formula  symmetry  case  functional  remark  result
orthorhombic Ni-Rh compound Ni$_{3}$Rh$_{13}$  Amm2, orthorhombic  -  r2SCAN  -  formation energy 0.0 eV/atom
tetragonal zinc beryllium telluride (ZnBeTe$_{2}$)  I$\bar{4}$2d, tetragonal  -  r2SCAN+rVV10  -  formation energy -0.5 eV/atom
Heusler ThAu$_{2}$In  -  (211) facet  r2SCAN  -  work function φ 3.7 eV
tetragonal Fe-Pt compound Fe$_{2}$Pt  I4$_{1}$/amd, tetragonal  (112) facet  r2SCAN  -  surface energy per unit area 2.1 J/m²
tetragonal Sc-Fe-Ga compound Sc$_{4}$Fe$_{3}$Ga$_{16}$  P4/mmm, tetragonal  -  r2SCAN  -  shear modulus G 52 GPa; Young modulus 132 GPa
beta-gallium oxyhydroxide  -  -  a fit to the RPA's screening (on r2SCAN's bands)  -  range-separation parameter 1.50 Å⁻¹
monoclinic gallium vanadium oxide (Ga$_{4}$VO$_{8}$)  C2/m, monoclinic  -  HSE06  the magnetic order is undecided  largest site-resolved magnetic moment 0.80 μ_B; saturation magnetic polarisation J$_{s}$ 0.08 T; lowest energy among non-FM spin configurations, referenced to FM 0.0 meV per magnetic atom
tetragonal V-Co compound V$_{8}$Co  I4/mmm, tetragonal  -  r2SCAN  -  V/N 13 A^3/atom
tetragonal Li$_{2}$BaSiS$_{4}$  I$\bar{4}$2m, tetragonal  -  HSE06  -  calculated E$_{gap}$ 3.7 eV
tetragonal copper manganese iodide (Cu$_{2}$MnI$_{4}$)  I$\bar{4}$2m, tetragonal  -  r2SCAN+U  -  V/N 33 A^3/atom
rhombohedral magnesium rhodium silicide (Mg$_{2}$Rh$_{3}$Si)  R$\bar{3}$m, rhombohedral  (01$\bar{1}$5) facet  r2SCAN  -  work function φ 4.1 eV
YMn₄P₂  P4₂/mnm  -  PBEsol+DMFT at 600 K with a fixed double counting  -  magnetic-ion character at the poorer band edge in DMFT, set to 0 if gapless or if a wide band determines the gap 0.00 %; average long-lived magnetic moment of the Mn atoms from DMFT 2.16 μ_B